* gas-phase reaction WClBr2⁻ → WClBr + Br⁻: ωB97M-V//ωB97X-D3(BJ) (remark: not checked against measurements; a ground state's spin is unsure) dissociation energy at 0 K 2.54 eV